Calculated properties

4H-SiC, N-N pair (N_C–Nᵢ), 4H polytype, charge +1, spin 1/2, on the quasi-cubic site of C, about Cs symmetry, nucleus: Si with 2 N at 1.67 to 1.85 Å and 2 C at 1.86 Å, 2.45 Å from the atom with the most spin
functional: HSE06
remark: the isotropic part lacks core polarization
isotropic ²⁹Si hyperfine parameter A_iso: -101 MHz
axial component b of the ²⁹Si hyperfine tensor (A∥ = a + 2b): -3.53 MHz

Si-I, Sb-N pair (Sb_Si–Nᵢ), charge +1, spin 1/2, about Cs symmetry, nucleus: Si with 1 N at 1.77 Å and 3 Si at 2.33 to 2.44 Å, 3.04 Å from the atom with the most spin
functional: PBEsol on HSE06 geometries
remark: sensitive to the k-mesh; the isotropic part lacks core polarization
isotropic ²⁹Si hyperfine parameter A_iso: -54.4 MHz
axial component b of the ²⁹Si hyperfine tensor (A∥ = a + 2b): -1.61 MHz